Calculated properties

* Y₃Pt₂Ga₉ (Immm), r2SCAN-optimized geometry with lattice parameters a < b < c: LAK mean Fermi velocity vF 6.94 ×10⁵ m/s